DFT results

1. PdSi [P213]: linear response in r2SCAN electron-phonon coupling constant λ 0.40
2. cubic HfNb2O7 [#205]: HSE magnetic moment per atom 0.0 μB/atom